{"compound": "ordered Si0.5Ge0.5", "space_group": "R-3m, rhombohedral", "system": "-2% strain applied along the [11-20] axis", "method": "DFT-PBE", "strain energy [meV atom⁻¹]": 3.997, "uniaxial stress σ (positive in tension) [GPa]": -2.902}
{"compound": "PbSnI6", "space_group": "R3, rhombohedral", "system": "[1-100]–[0001] shear strain: +1.5%", "method": "PBE+D3(BJ)", "strain energy [meV atom⁻¹]": 0.157, "τ [GPa]": 0.081}
{"compound": "Ba2ZnSb2", "space_group": "Ibam", "system": "+1% biaxial strain in the (001) plane", "method": "DFT-PBE", "strain energy [meV atom⁻¹]": 1.769, "mean biaxial stress (tension positive) [GPa]": 0.768}
{"compound": "ordered Si2.5Ge0.5C2", "space_group": "I-4m2, tetragonal", "system": "ε = +1.5% along [001], all other strain components zero", "method": "DFT-PBEsol", "strain energy [meV atom⁻¹]": 2.716, "uniaxial stress σ (positive in tension) [GPa]": 4.463}
{"compound": "SrPbCl4", "space_group": "R-3m, rhombohedral", "system": "ε = +4.5% along [11-20], all other strain components zero", "method": "DFT-PBE", "strain energy [meV atom⁻¹]": 8.536, "uniaxial stress σ (positive in tension) [GPa]": 1.980}
{"compound": "CdHgPCl", "space_group": "Pmm2, orthorhombic", "system": "+2.4% biaxial strain parallel to (010), zero out-of-plane strain", "method": "DFT-PBE", "strain energy [meV atom⁻¹]": 4.837, "mean biaxial stress (tension positive) [GPa]": 1.177}
{"compound": "HgInAlTe4", "space_group": "I-4, tetragonal", "system": "+1.2% strain applied along the [110] axis", "method": "DFT-PBEsol", "strain energy [meV atom⁻¹]": 0.575, "uniaxial stress σ (positive in tension) [GPa]": 0.520}
{"compound": "NaOH", "space_group": "R3m, rhombohedral", "system": "[0001]–[11-20] shear strain: +2.25%", "method": "AM05", "strain energy [meV atom⁻¹]": 0.406, "τ [GPa]": 0.568}
{"compound": "MgZn3O4", "space_group": "Pmm2", "system": "+1.6% uniaxial strain along [100]", "method": "PET-OMat-S+D3(BJ) (machine-learned potential)", "strain energy [meV atom⁻¹]": 1.122, "uniaxial stress σ (positive in tension) [GPa]": 1.878}
{"compound": "TiMo3S8", "space_group": "P-6m2, hexagonal", "system": "-3% isotropic strain within the (0001) plane", "method": "GFN1-xTB (tight binding)", "remark": "doubtful: it relaxed to a cell whose proportions differ from the given one's by over 8%", "strain energy [meV atom⁻¹]": 19.52, "mean biaxial stress (tension positive) [GPa]": -6.252}
{"compound": "TiTaWVC2", "space_group": "Pm, monoclinic", "system": "+2.25% strain applied along the [100] axis", "method": "MACE-MPA-0 (machine-learned potential)", "strain energy [meV atom⁻¹]": 5.601, "uniaxial stress σ (positive in tension) [GPa]": 6.426}
{"compound": "MnFeCo2Ni4", "space_group": "C2/m", "system": "-3.6% uniaxial strain along [001], other dimensions held", "method": "PET-OMat-S (machine-learned potential)", "strain energy [meV atom⁻¹]": 16.48, "uniaxial stress σ (positive in tension) [GPa]": -13.64}
{"compound": "In2GeSiO7", "space_group": "Cm, monoclinic", "system": "+2.4% biaxial strain parallel to (001), zero out-of-plane strain", "method": "MACE-MPA-0 (machine-learned potential)", "strain energy [meV atom⁻¹]": 12.78, "mean biaxial stress (tension positive) [GPa]": 6.319}
{"compound": "MgZnSiO4", "space_group": "Imma, orthorhombic", "system": "+2.4% strain applied along the [001] axis", "method": "DFT-PBEsol", "strain energy [meV atom⁻¹]": 3.430, "uniaxial stress σ (positive in tension) [GPa]": 4.900}
{"compound": "SiC7", "space_group": "P-43m, cubic", "system": "+1% isotropic strain within the (001) plane", "method": "PET-MAD-S 1.6 (machine-learned potential)", "strain energy [meV atom⁻¹]": 3.573, "mean biaxial stress (tension positive) [GPa]": 8.271}
{"compound": "Y4Ti3SnO14", "space_group": "R-3m", "system": "+3% shear strain between [1-100] and [11-20]", "method": "DFT-r2SCAN", "strain energy [meV atom⁻¹]": 3.789, "τ [GPa]": 3.358}
{"compound": "Fe2Co2PtNi", "space_group": "P4mm, tetragonal", "system": "+1.2% isotropic strain within the (001) plane", "method": "MACE-MPA-0 (machine-learned potential)", "strain energy [meV atom⁻¹]": 1.213, "mean biaxial stress (tension positive) [GPa]": 1.344}
{"compound": "MgZn5O6", "space_group": "P3m1, trigonal", "system": "+1.5% strain applied along the [1-100] axis", "method": "PET-MAD-S 1.6 (machine-learned potential)", "strain energy [meV atom⁻¹]": 1.012, "uniaxial stress σ (positive in tension) [GPa]": 1.849}
{"compound": "TiSn3O8", "space_group": "Immm, orthorhombic", "system": "-4.5% strain applied along the [100] axis", "method": "PET-MAD-S 1.6 (machine-learned potential)", "strain energy [meV atom⁻¹]": 26.64, "uniaxial stress σ (positive in tension) [GPa]": -16.50}
{"compound": "Si3GeSn2", "space_group": "Imm2, orthorhombic", "system": "+2% strain applied along the [010] axis", "method": "DFT-PBEsol", "strain energy [meV atom⁻¹]": 3.169, "uniaxial stress σ (positive in tension) [GPa]": 2.074}
{"compound": "In3GaSe3S", "system": "sheet, +1.2% biaxial strain in its plane", "method": "SevenNet-0 (machine-learned potential)", "strain energy [meV atom⁻¹]": 1.976, "mean in-plane 2D stress (positive = tensile) [N/m]": 0.758}
{"compound": "RhPt", "space_group": "R-3m, rhombohedral", "system": "[1-100]–[11-20] shear strain: +2.4%", "method": "PET-OMAD-S (machine-learned potential)", "strain energy [meV atom⁻¹]": 3.170, "τ [GPa]": 2.988}
{"compound": "rhombohedral Sb", "system": "+3.6% biaxial strain parallel to (0001), zero out-of-plane strain", "method": "DFT-PBE", "strain energy [meV atom⁻¹]": 26.85, "mean biaxial stress (tension positive) [GPa]": 3.499}
{"compound": "TiV4Si3", "space_group": "I4/mcm, tetragonal", "system": "+2.4% isotropic strain within the (001) plane", "method": "DFT-PBE", "strain energy [meV atom⁻¹]": 17.91, "mean biaxial stress (tension positive) [GPa]": 8.929}
{"compound": "tetradymite-type Sb2SeTe2", "space_group": "R-3m, rhombohedral", "system": "+1.6% isotropic strain within the (0001) plane", "method": "r2SCAN+D3(BJ)", "strain energy [meV atom⁻¹]": 3.972, "mean biaxial stress (tension positive) [GPa]": 1.293}
{"compound": "beta-Y2Si2O7", "space_group": "C2/m, monoclinic", "system": "+1.6% isotropic strain within the (100) plane", "method": "MACE-MPA-0+D3(BJ) (machine-learned potential)", "strain energy [meV atom⁻¹]": 3.747, "mean biaxial stress (tension positive) [GPa]": 2.841}
{"compound": "AgPb3", "space_group": "I4/mmm, tetragonal", "system": "+0.75% isotropic strain within the (100) plane", "method": "EAM (force field)", "strain energy [meV atom⁻¹]": 0.170, "mean biaxial stress (tension positive) [GPa]": 0.130}
{"compound": "ordered ZnS0.75Se0.25", "space_group": "P3m1, trigonal", "system": "+1% isotropic strain within the (0001) plane", "method": "PET-OMAD-S (machine-learned potential)", "strain energy [meV atom⁻¹]": 1.805, "mean biaxial stress (tension positive) [GPa]": 1.429}
{"compound": "Cd3HgZn2Se6", "space_group": "P3m1, trigonal", "system": "-0.75% isotropic strain within the (0001) plane", "method": "PET-MAD-S 1.6+D3(BJ) (machine-learned potential)", "strain energy [meV atom⁻¹]": 0.851, "mean biaxial stress (tension positive) [GPa]": -0.671}
{"compound": "ordered Ge0.25Si0.75O2", "space_group": "C2/m, monoclinic", "system": "-1% isotropic strain within the (100) plane", "method": "rigid-ion Morse (force field)", "strain energy [meV atom⁻¹]": 3.283, "mean biaxial stress (tension positive) [GPa]": -6.166}
{"compound": "YLuV2O8", "space_group": "I-4m2", "system": "+1% biaxial strain in the (001) plane", "method": "DFT-PBE", "strain energy [meV atom⁻¹]": 1.686, "mean biaxial stress (tension positive) [GPa]": 2.212}
{"compound": "TaSe2", "system": "sheet, -1.2% biaxial strain in its plane", "method": "PET-OMAD-S (machine-learned potential)", "strain energy [meV atom⁻¹]": 3.461, "mean in-plane 2D stress (positive = tensile) [N/m]": -1.407}